Computed values

| Formula | Space group | Case | Method | Result |
|---|---|---|---|---|
| Sr2CuTeO6 | I4/m | (112) surface | r2SCAN+U+rVV10 | surface formation energy 1.3 J/m2 |
| Sc5Ru4Au | P4/mmm | - | DFT (r2SCAN) | γ (most stable face and termination) 0.99 J/m2; work function of the most stable termination of the lowest-energy surface 2.87 eV |